Calculations on NbPt3 in Pm-3m with PBEsol yield an elastic stiffness c44 of 98.44 GPa, a VRH Poisson's ratio of 0.355, a speed of sound (longitudinal, polycrystalline) of 4.682 km s⁻¹, an aggregate shear-wave velocity V_S of 2.218 km s⁻¹ and an elastic Debye temperature θ_D of 298.6 K.